Calculated properties

| formula | space group | case | method | remark | result | measured |
|---|---|---|---|---|---|---|
| full-Heusler Co₂MnGe | - | - | DFT (LDA) | - | electronic density of states near the Fermi level (within about 0.4 eV) 0.481 states/eV per atom; spin polarization around the Fermi energy 37.31 %; largest on-site spin moment 2.857 μB | ordered moment 3.6 μB (L21, for Mn) |
| TlRbI₂ | R-3m | (10-10)-oriented surface, 4.3 Å film | DFT-r2SCAN | - | γ_surf 0.2 J/m² | - |
| BiZr₈ | I4/mmm | neutral Bi interstitial (Biᵢ), 27-atom cell | HSE12 | - | electronic density of states near the Fermi level (within about 0.4 eV) 0.688 states/eV per atom | - |
| PuTe | Fm-3m | (110)-oriented surface, 10.9 Å film | DFT (LDA) | doubtful: it includes the strain energy of another functional's geometry | γ_surf 1.1 J/m² | - |